Computed values

Calculations on Cd on Ge's site in rutile GeO2 [P42/mnm] (net spin 1 μB at charge -1 and 0 μB at charge -2) with DD-r2SCAN (remark: such values missed their lab check) yield an emission linewidth at 0 K for electron capture by the -1 charge state of 0.60 eV and an emission linewidth at 0 K for hole capture by the -2 charge state of 0.55 eV.
Calculations on an O atom (neighbours Ga at 1.90 Å (which has 4 O), Zn at 1.95 Å (4 O), In at 2.13 Å (4 O); 2.39 Å from the defect) at an O vacancy with one H 3.1 Å away (charge 0; as H on metal; the missing O was bonded to 1 In, 1 Ga and 2 Zn; the metals nearest to the vacant site are Zn at 1.9 Å, In at 2.2 Å, In at 2.4 Å, Ga at 2.7 Å and Ga at 3.4 Å) in amorphous 4:2:3 indium-gallium-zinc oxide with LAK on r2SCAN geometries (remark: not checked against measurements; a learned potential made the glass; it may ionize in a larger cell; this form is never the stable one in HSE06) yield an isotropic ¹⁷O hyperfine constant a_iso of -42.9 MHz, a ¹⁷O hyperfine principal value (smallest in magnitude) of -34.8 MHz, a principal ¹⁷O HFCC (middle in magnitude) of -34.9 MHz and a ¹⁷O hyperfine tensor eigenvalue of greatest magnitude of -59.1 MHz.
With LAK on r2SCAN geometries, we obtain for an O atom (bonded to 3 Ga at 1.82 to 1.89 Å) (the lower in coupling of 2 such) in amorphous InGaO_x (In/Ga = 1/5) (defect-free, quenched sample 8) (remark: such values missed their lab check; a learned potential made the glass) a ¹⁷O quadrupolar coupling constant C_Q of 4.57 MHz.
With LAK on r2SCAN geometries, we obtain for a Ga atom (neighbours O at 1.84, 1.89, 1.91 and 1.94 Å; nearest metal Zn at 2.98 Å; 4.87 Å from the defect) at an O vacancy (charge +1; the missing O was bonded to 2 Ga and 1 Zn; nearest metals Ga at 1.9 Å, Zn at 2.5 Å, Zn at 2.9 Å, Ga at 3.2 Å and Ga at 3.5 Å) in amorphous GaZnO_x (Ga/Zn = 2/1) (remark: a learned potential made the glass; this form is never the stable one in HSE06) a s-orbital spin population in the atom's PAW sphere of 0.003 electrons, an atomic p spin population (PAW sphere) of 0.003 electrons and a d spin density integrated over the atom's PAW sphere of 0.001 electrons.
With r2SCAN-D4/SMD//B3LYP-D4, we obtain for Si–P rupture in SiF3–PH2 by HF2⁻ in aqueous medium (cluster model, Si:P) (3 further explicit waters, etchant at 1 mol/L, associative path) (remark: this method missed its lab check; rough, as its top isn't a saddle) a largest free energy barrier at 25 °C measured from the reactants or any preceding minimum of 31.0 kJ/mol and a log₁₀(k_TST/s⁻¹) per bond (25 °C, [etchant] = 1 M) of 7.4.
With HSE06 on r2SCAN geometries, we obtain for a Zn atom (neighbours O at 1.96, 1.96, 2.02 and 2.04 Å; nearest metal Zn at 3.10 Å; 2.66 Å from the defect) at interstitial H (charge +1; as a hydroxyl; nearest metals Zn at 2.4 Å, Zn at 2.4 Å, Zn at 2.5 Å, Zn at 2.6 Å and Zn at 2.7 Å) in amorphous In-Zn oxide (In:Zn = 1:5) (remark: such values missed their lab check; a learned potential made the glass; includes a lasting rearrangement of the glass) a ⁶⁷Zn NMR quadrupolar coupling parameter C_Q of -15.0 MHz and an asymmetry parameter η of the electric field gradient tensor of 0.76.
With r2SCAN+rVV10, we obtain for the reaction Si-O + CH3OH → Si-OCH3 + H-O of one molecule with one Si-O bond in organosilica glass (SiCOH) with Si:CH3 = 3:1 (model composition Si30C10O55H30) (at one 1.62 Å bond picked for a low transition state, with the attacked Si bonded to 4 O, and the leaving O to 2 Si at an angle of 122° to the bond) (remark: not checked against measurements; the glass is a bond-switching model) an energy of the unreacted molecule adjacent to the bond vs. the isolated molecule and guest-free glass of -0.59 eV.
Calculations on an In atom (bonded to 5 O; 3.49 Å from the defect) at interstitial H (charge -1; as H on metal; nearest metals Zn at 1.7 Å, Zn at 1.7 Å, Ga at 2.6 Å, Ga at 3.1 Å and In at 3.3 Å) in amorphous In-Ga-Zn oxide (In:Ga:Zn = 1:4:1) with DFT-r2SCAN (remark: such values missed their lab check, which had only other elements; a learned potential made the glass; usually not the lowest form at this charge) yield a quadrupole coupling constant C_Q of ¹¹⁵In of 376 MHz and an asymmetry parameter η of the electric field gradient tensor of 0.41.
With ωB97M-V/C-PCM//B3LYP-D4, we obtain for water-induced Ge–Si bond scission in aqueous Ge(SiH3)(OH)2-SiH3 (a molecular model of SiGe) (2 further explicit waters, in pure water, direct path with no adduct) (remark: this method missed its lab check) a free energy of the pre-reaction complex with respect to the isolated reactants at 25 °C of 12.1 kJ/mol, a G(TS1) − G(separated reactants) for Ge-O formation and Ge-Si cleavage at 25 °C of 168.6 kJ/mol, an intermediate free energy referenced to the free reactants (bond broken, entering group bonded to the centre, 25 °C) of 165.8 kJ/mol and a free energy of the product complex with respect to the isolated reactants at 25 °C of -12.9 kJ/mol.
Calculations on the reaction Mo((CH3)3CN)2Cl2* → Mo(CH3C(CH2)(CH3)N)((CH3)3CN)Cl2* + H* on Mo(110) precovered with 14.3 Al per nm² (1.75 nm² cell) with r2SCAN+rVV10//rev-vdW-DF2 (remark: the same calculation in rev-vdW-DF2 missed its lab check on clean surfaces' barriers) yield an E_TS − E(gas-phase reactant) of -2.02 eV.
Calculations on the ligand transfer F* + Si(CH3)3(NMe2) → NMe2* + SiF(CH3)3, which hands NMe2 to a top Al atom (originally bonded to 6 F) on alpha-AlF3 (01-12), 6-fold coordinated site (1.92 nm² cell) with rev-vdW-DF2//r2SCAN+rVV10 (remark: r2SCAN+rVV10 missed its lab check on barriers; a higher saddle may lie on the way; the barrier may be largely the molecule's release from another site) yield an energy barrier from the adsorbed state of 0.92 eV, an E_TS − E_separated reactants of -0.27 eV, a backward barrier from the adsorbed product state of 0.86 eV and a largest cumulative energy rise from any state to a later one on the reaction and desorption pathway of 1.45 eV.
With DFT-r2SCAN, we obtain for the complex of two copper atoms replacing two ruthenium atoms in cubic RuAl [Pm-3m, #221] (CsCl type structure, 108-site supercell) (remark: not checked against measurements) a binding energy of the lowest-energy configuration found (positive = attractive) of -0.011 eV.
With RPBE//rev-vdW-DF2, we obtain for the reaction HCOOH* → COOH* + H* on Ru(0001) precovered with 1.3 dmbd per nm² (1.59 nm² cell, dmbd: 2,3-dimethylbutadiene) (remark: the clean surface's cell may differ in width) an E_TS(covered) − E_TS(clean), both relative to the gas phase of 0.12 eV.
Calculations on one Br atom on free-standing graphene with a four-atom hole (one C and its three neighbours) whose 6 rim atoms each carry one H with HSE06-D3(BJ) on r2SCAN+rVV10 geometries (remark: r2SCAN+rVV10 missed the one such barrier measured; the atom probably desorbs more easily than it passes; partly strain, at r2SCAN+rVV10's lattice constant) yield an E_a for sheet penetration from the landing site of 2.03 eV.
Calculations on CH3N(CH2)CH3(ads) on NiAl(100) with Al termination with rev-vdW-DF2 yield a minimum adsorbate–surface C–Al distance of 2.05 Å, a minimum adsorbate–surface N–Al distance of 2.10 Å and a largest C-N bond length inside the adsorbate of 1.53 Å.
With r2SCAN molecular dynamics, we obtain for the O primary knock-on atom (PKA) in InGaZnO4 (layered, Ga/Zn-ordered structure, axes b < a < c, bonded to 2 Ga and 2 Zn, 182-atom cell at 0 K, kicked about 3° off [010], 33° from pointing at a bonded neighbour, on a line that passes 0.2 Å from the O atom 3.3 Å ahead, one trajectory after a recoil of 17.2 eV) (remark: may be off, as a trajectory didn't conserve energy well) a recoil atom kinetic energy after 3.12 fs of 15.50 eV, a recoil atom kinetic energy after 3.91 fs of 14.41 eV, a recoil atom kinetic energy after 5.5 fs of 11.56 eV, a recoil atom kinetic energy after 9.03 fs of 8.82 eV, a recoil atom kinetic energy after 13.18 fs of 9.68 eV and a recoil atom kinetic energy after 18.38 fs of 6.96 eV.
Calculations on the aqueous cleavage of the Si-Ge bond of SiH3-GeH3 (a cluster model of SiGe) by water (helped by NH3) (3 further explicit waters, etchant at 1 mol/L, direct path with no adduct) with PBE0-D3(BJ)/SMD//B3LYP-D4 (remark: this method missed its lab check; ωB97M-V's barriers for Ge and SiGe are far above those from measured etch rates) yield a largest free energy barrier at 25 °C measured from the reactants or any preceding minimum of 66.0 kJ/mol and a log₁₀(k_TST/s⁻¹) per bond (25 °C, [etchant] = 1 M) of 1.2.
With BEEF-vdW on rescaled rev-vdW-DF2 geometries, we obtain for H migration toward the surface in a ferromagnetic Ni(100) slab (1.8 H atoms/nm², from its most stable site 2.15 to 4.3 Å deep to that up to 2.15 Å deep) (remark: the same calculation in rev-vdW-DF2 missed its lab check) an overall activation energy (no ZPE) of 0.42 eV.
Calculations on the complex formed by substitutional Mg on the Al site and substitutional Si on the Al site (Mg_Al–Si_Al) in rhombohedral perovskite LaAlO3 (in its lowest form at each charge) with DFT-HSE06 (remark: rough, as the host's stress is far from linear; not checked against measurements) yield a lowest eigenvalue of the elastic dipole tensor in charge state 0 (positive for lattice expansion) of 2.3 eV, an intermediate principal elastic dipole component, charge 0 (sign convention: positive = expansive) of 2.6 eV and a largest principal value of the elastic dipole tensor in charge state 0 (positive for lattice expansion) of 3.7 eV.
With transition-state theory on rev-vdW-DF2//r2SCAN+rVV10, we obtain for the reaction O-H* + BCl3 → O-BCl2* + HCl (first ligand exchange) on chlorinated α-Al2O3 (0001) surface with 5.1 terminal Cl and 5.1 bridging OH per nm² (1.37 nm² cell) (remark: r2SCAN+rVV10 missed its lab check on barriers) a log10(k_f/s⁻¹) at 300 °C starting from the adsorbed pre-reaction complex of -1.4 and a log10(k_f/s⁻¹) at 400 °C starting from the adsorbed pre-reaction complex of 0.8.
Calculations on an In atom (with a share of the trapped electrons; neighbours O at 2.13, 2.21, 2.41 and 2.52 Å; nearest metal In at 2.87 Å; 5.37 Å from the defect) at interstitial H (charge -1; as a hydroxyl; nearest metals Ga at 2.3 Å, Zn at 2.6 Å, In at 2.7 Å, Ga at 2.7 Å and Ga at 3.0 Å) in amorphous 3:2:1 indium-gallium-zinc oxide with LAK ΔSCF on r2SCAN geometries (remark: not checked against measurements; a learned potential made the glass; it may ionize in a larger cell; metals trap two of the electrons, and in HSE06 such forms are almost never as stable as charge +1; without the cell's charged background, about 0.2 eV higher per unit of positive charge) yield an In 3d binding energy relative to the average for indium in the defect-free film of -0.36 eV.
Calculations on a Cl atom (in Cl2OV; bonded to V; one of 2 alike) of the adsorbed product of the step N-H* + VOCl3 → N-VOCl2* + HCl on β-Si3N4(0001) with 6.0 NH2 and 6.0 NH per nm² (coverage 0.67 per nm²) with HSE06 ΔSCF on r2SCAN+rVV10 geometries (remark: its lab check passed, but had no case like this; the product may have lower forms; less sure, as electrons probably drifted into a level that the hole pulls down) yield a Cl 2p3/2 core ionization energy (relative to the vacuum level of the surface with no adsorbate, calibrated using one experimental peak) of 203.38 eV.
Calculations on the gas-phase addition of HBr to WO2Cl2 to form WO(OH)BrCl2 with PBE0-D3(BJ)//ωB97X-D3(BJ) (remark: not checked against measurements) yield a ΔH of reaction at 298 K of -43.0 kJ/mol.
With r2SCAN+rVV10, we obtain for GeH4 on the 0.5 ML threefold-O (2×1) precovered W(110) surface (coverage 0.88 per nm², intact) (remark: at best metastable, as a reacted form is lower in r2SCAN+rVV10) a shortest H-W bond length between adsorbate and surface of 1.98 Å and a largest change in Ge-H bond length on adsorption of 0.079 Å.